{"formula": "CoF2", "sg": "Pbcn", "xc": "r2SCAN+U", "Vzz(Co) [×10²¹ V/m²]": 9.05, "cobalt electric field gradient (EFG) asymmetry parameter": 0.49, "abs(CQ) for Co [MHz]": 91.9, "highest NQR transition frequency for Co [MHz]": 19.2, "Vzz(F) [×10²¹ V/m²]": -7.49, "fluorine electric field gradient (EFG) asymmetry parameter": 0.60}